{"formula": "orthorhombic Se3Sr", "sg": "Aea2", "xc": "QSGW", "smallest direct gap from quasiparticle self-consistent GW [eV]": 2.01}
{"formula": "tetragonal BiIn3Te2", "sg": "I4/mmm", "xc": "Boltzmann equation in r2SCAN+rVV10", "wave-like tunneling fraction of the lattice thermal conductivity at room temperature from the Boltzmann transport equation with r2SCAN [%]": 6.36, "average phonon linewidth-to-frequency ratio at room temperature from the Boltzmann transport equation with r2SCAN [%]": 3.70}
{"formula": "rhombohedral AlB6BiO18Sr6", "sg": "R-3", "case": "(3-2-12) facet", "xc": "r2SCAN", "specific surface energy [J/m2]": 0.93}
{"formula": "rhombohedral OPYZn", "sg": "R-3m", "case": "temperature: 300", "xc": "Boltzmann equation in the hybrid HSE06", "average lattice thermal conductivity at room temperature from the Boltzmann transport equation (HSE06) [W/(m·K)]": 7.79, "smallest eigenvalue of κ_lat (HSE06, phonon BTE, T = 300 K) [W/(m·K)]": 6.00, "lattice thermal conductivity anisotropy ratio κ_max/κ_min at room temperature (BTE, HSE06)": 1.45, "mean relative phonon linewidth at room temperature (BTE, HSE06) [%]": 2.26, "wave-like tunneling fraction of κL at room temperature from the Boltzmann transport equation with HSE06 [%]": 2.73}
{"formula": "orthorhombic perovskite scandium aluminate", "xc": "HSE06", "total magnetic moment per atom [μ_B/atom]": 0.00}
{"formula": "Cu2InS3", "sg": "Fdd2", "xc": "r2SCAN", "bulk modulus B0 [GPa]": 78}
{"formula": "RbTlHfSe3", "sg": "P21/m", "xc": "full matrix elements in PBEsol, on HSE06's bands", "μp (full-matrix-element calculation) [cm²/(V s)]": 32}
{"formula": "cubic InRhSc4", "sg": "F-43m", "xc": "r2SCAN", "bulk modulus B0 [GPa]": 81}
{"formula": "monoclinic Bi3S6Sc", "sg": "P21/m", "case": "temperature: 600, bands: hse06, carriers: holes, doping: 19", "xc": "strained cells' stresses (r2SCAN+rVV10)", "longitudinal elastic constant supplied to AMSET [GPa]": 81}
{"formula": "Zn2Si2SbAs3", "sg": "C2", "xc": "strained cells' levels (r2SCAN, without spin-orbit coupling)", "electron DP constant [eV]": 3.2}
{"formula": "orthorhombic Cd5SSe4", "sg": "Imm2", "xc": "r2SCAN+rVV10", "bulk modulus B0 [GPa]": 56}
{"formula": "tetragonal AuPb2Sn", "sg": "I-42m", "xc": "Ziman's formula (on r2SCAN's electron-phonon coupling, with PBEsol's spin-orbit correction)", "temperature coefficient of the phonon-limited resistivity at room temperature (r2SCAN, with any spin-orbit correction) [% per K]": 0.336}
{"formula": "InGa4As5", "sg": "Imm2", "xc": "r2SCAN+rVV10", "G-modulus [GPa]": 43, "elastic modulus (E) [GPa]": 107}
{"formula": "Na2WO4", "sg": "Fd-3m", "case": "gap: HSE06, wavelength: 589, thickness: 500", "xc": "r2SCAN", "theoretical Kane energy parameter of the lowest vertical band-to-band transition [eV]": 1.24}
{"formula": "tetragonal Cd2HgSeTe2", "sg": "I-4m2", "xc": "HSE06", "theoretical VBM–CBM gap [eV]": 0.80}
{"formula": "zinc-blende magnesium selenide", "xc": "HSE06", "formation enthalpy [eV/atom]": -1.41, "expt.": "MgSe (phase not stated): formation enthalpy -65.2 kcal/mol (298 K)"}